r2SCAN on HSE06 geometries gives Ge on a lattice site next to Co at an interstitial site (Ge_{Si}–Co_{i}) in elemental silicon (Si) (charge +1, spin 1, about C2v symmetry, nucleus: Si with 3 Si at 2.35 to 2.39 Å, 1 Ge at 2.43 Å and 1 Co at 2.44 Å, 2.44 Å from the atom with the most spin, mean of 2 alike) a local spin population from Voronoi analysis of 0.045 electrons.